Computed values

crystal; space group; system; theory; remark; result; experimental value
YCuPt2O6; Cmmm; -; r2SCAN+U; -; "shear modulus 60 GPa; Young's modulus 164 GPa"; -
Zr₃Nb₂MoO; Fd3̄m, cubic; spin-orbit: if heavy; isotropic Eliashberg theory in r2SCAN; -; superconducting temperature by isotropic Eliashberg theory in r2SCAN, with any correction for spin-orbit coupling 1.2 K; -
Ca7LaPt2; C2/m; (110) surface; DFT-r2SCAN; -; surface energy 0.5 J/m2; -
CoSnNb₂O₈; C2/m, monoclinic; -; r2SCAN+U; -; "density 5.83 g/cm³; energy above competing phases 36 meV/atom"; -
B1 PbTe; -; -; HSE06, on the structure from r2SCAN+rVV10; -; electronic permittivity in HSE06 21.96; electronic permittivity 33 (approximate value)
La₇Mo₇O₃₀; R3, rhombohedral; -; r2SCAN+U; -; "density 6.07 g/cm³; energy above competing phases 8 meV/atom"; -
CuScOSe; P4/nmm; -; DFT-HSE06; -; theoretical band gap 2.3 eV; -
Ca2Nb2O7; P21; -; DFT-r2SCAN; -; magnetic moment 0.0 μB/atom; -
CuGaSi₂As₄; I4̄2m, tetragonal; (211) surface plane; DFT-r2SCAN; -; surface energy 0.8 J/m2; -
Cs₃AsTe₃; P2₁/m, monoclinic; -; r2SCAN+rVV10; -; "shear modulus 6 GPa; Young's modulus 15 GPa"; -
RuMo2Se4; P-1; -; r2SCAN+rVV10; -; volume 21 Å³/atom; -
HfGeSe₃; R3m, rhombohedral; -; r2SCAN+rVV10; -; volume 25 Å³/atom; -
InV₃O₉; P2₁/m, monoclinic; -; r2SCAN+U; -; volume 13 Å³/atom; -
langbeinite-type Tl₂Ni₂(SO₄)₃; -; temperature: 300; Boltzmann equation in r2SCAN+U; without scattering by spins; "mean lattice thermal conductivity at 300 K by the Boltzmann equation in r2SCAN+U 0.83 W/(m K); lattice thermal conductivity in its worst direction at 300 K by the Boltzmann equation in r2SCAN+U 0.83 W/(m K); ratio of the best direction's lattice thermal conductivity to the worst's at 300 K by the Boltzmann equation in r2SCAN+U 1.00"; -
Sb₂TeS₂; Pnma, orthorhombic; temperature: 900, bands: hse06, carriers: holes, doping: 19; perturbation theory (r2SCAN); -; electronic permittivity, as AMSET was given it 12.2; -
NdLuF₆; Pmc2₁, orthorhombic; -; DFT-HSE06; 4f levels left out; theoretical band gap 9.8 eV; -
Ge₃Te₂Cl₆; P3̄, trigonal; -; r2SCAN+rVV10; -; "density 3.28 g/cm³; energy above competing phases 64 meV/atom; cohesive energy 3.02 eV/atom; states at Fermi level 0.13 per eV per atom"; -
ZnGa₂SnN₄; I4̄2m, tetragonal; -; DFT-r2SCAN; -; "density 6.37 g/cm³; energy above competing phases 23 meV/atom; cohesive energy 4.04 eV/atom"; -
Mg₂NiIrO₆; P2₁/c, monoclinic; -; DFT-r2SCAN; -; magnetic moment 0.1 μB/atom; -
Pb2Si3O6(TeO3)2; P213; temperature: 300; DFT-r2SCAN; -; lattice thermal conductivity along c at 300 K by the Boltzmann equation in r2SCAN 1.64 W/(m K); -
LuMgHf₂N₄; I4̄m2, tetragonal; -; DFT-r2SCAN; -; "density 10.85 g/cm³; energy above competing phases 30 meV/atom; cohesive energy 6.57 eV/atom; states at Fermi level 0.15 per eV per atom"; -
Fe₄B₆O₁₃; Cm, monoclinic; -; r2SCAN+U; -; lowest optical vibration 50 cm⁻¹; -
KMg₄(PO₄)₃; Pnnm, orthorhombic; -; DFT-r2SCAN; -; "electronic permittivity 2.44; lowest optical vibration 67 cm⁻¹; highest vibration at Γ, with the longitudinal shift 1211 cm⁻¹; polar coupling factor 1/ε∞ − 1/ε0 0.253"; -
BaSnGeAs₂; P4₂mc, tetragonal; temperature: 300, bands: hse06, carriers: electrons, doping: 19; r2SCAN's bands fitted to HSE06's (with spin-orbit coupling); -; band gap of the bands used, in HSE06 with spin-orbit coupling 0.87 eV; -